Calculated properties

## fergusonite YNbO$_4$
Boltzmann equation in the hybrid HSE06 results
share of the lattice thermal conductivity that is tunnelling between modes at 300 K by the Boltzmann equation in HSE06: 9.78 %
ratio of the lattice thermal conductivity in HSE06 at 300 K in the best direction to that in the worst: 1.42
lattice thermal conductivity in HSE06 at 300 K in the worst direction: 3.78 W/(m K)
mean width of the phonons, as a share of their frequency, in HSE06 at 300 K: 2.5 %
mean lattice thermal conductivity at 300 K by the Boltzmann equation in HSE06: 4.79 W/(m K)

## Fe$_5$Co$_4$Ge (space group R$\bar{3}$m)
r²SCAN results
net magnetic moment: 2.00 μB/atom

## GdCo3B2 (space group P6/mmm), (10-10) surface
r²SCAN results
surface energy: 2.57 J/m2

## In$_2$GaSn (space group P4/mmm)
r²SCAN+rVV10 results
net magnetic moment: 0.00 μB/atom

## Li$_5$Cu(PO$_4$)$_2$ (space group Pm)
HSE results
net magnetic moment: 0.00 μB/atom

## Zr$_4$Cu$_3$ (space group I4/mmm)
r²SCAN results
shear modulus: 43 GPa
Young's modulus: 115 GPa

## Tl2MgSnS4 (space group I-42m)
r²SCAN results
formation energy: -0.78 eV/atom

## Mn$_3$WO$_6$ (space group R$\bar{3}$)
Boltzmann equation in r²SCAN+U results
remark: without scattering by spins
ratio of the best direction's lattice thermal conductivity to the worst's at 300 K by the Boltzmann equation in r2SCAN+U: 1.16
lattice thermal conductivity in its worst direction at 300 K by the Boltzmann equation in r2SCAN+U: 1.82 W/(m K)
mean lattice thermal conductivity at 300 K by the Boltzmann equation in r2SCAN+U: 2.01 W/(m K)
mean lattice thermal conductivity in r2SCAN+U at 300 K in grains of 50 nm: 1.6 W/(m K)

## double perovskite Sr$_2$NiUO$_6$, (011) surface plane
r²SCAN+U results
surface energy: 1.01 J/m2

## V$_3$W$_5$ (space group R$\bar{3}$m)
r²SCAN results
volume: 14.9 Å³/atom

## ErNi₂P₂ (space group I4/mmm, no. 139)
r²SCAN+rVV10 results
formation energy: -1.12 eV/atom

## MgHg2Te3 (space group Cc)
HSE results
calculated least direct gap: 1.05 eV

## GaCl$_2$ (space group Pnna)
perturbation theory (r²SCAN) results
electronic permittivity, as AMSET was given it: 3.4

## Pd$_4$AuB (space group C2/c), (100) surface plane
r²SCAN results
surface energy: 1.41 J/m2

## Sr$_3$N$_2$ (space group Ia$\bar{3}$)
HSE results
calculated least direct gap: 1.22 eV

## Zr$_{11}$VO$_{24}$ (space group P1)
r²SCAN results
bulk modulus: 203 GPa

## Fe$_2$Ni (space group Cmcm), (111) surface plane
r²SCAN results
work function: 4.32 eV

## SnGeO4 (space group I-4), (101) surface
r²SCAN results
remark: may be polar
surface energy: 1.42 J/m2

## Sc$_2$CoAl$_8$ (space group P4/mmm)
r²SCAN results
root-mean-square Fermi velocity: 6.02 10⁵ m/s
plasma frequency along a: 4.88 eV
plasma frequency along b: 4.88 eV
plasma frequency along c: 2.82 eV

## MnBO$_3$ (space group C2/c)
r²SCAN results
largest atomic moment: 3.27 μB
magnetisation: 0.00 T
lead of parallel spins over the best other order: -5 meV per magnetic atom

## Mg$_3$Ru$_2$O$_9$ (space group P$\bar{1}$)
r²SCAN results
calculated band gap: 0.54 eV

## LiSmS$_2$ (space group R$\bar{3}$m)
HSE results
remark: 4f levels left out
calculated least direct gap: 3.66 eV

## IrCuB (space group Fdd2), (331) surface plane
r²SCAN results
surface energy: 2.00 J/m2

## ZrNbAg (space group P4/nmm)
r²SCAN results
shear modulus: 45 GPa
Young's modulus: 120 GPa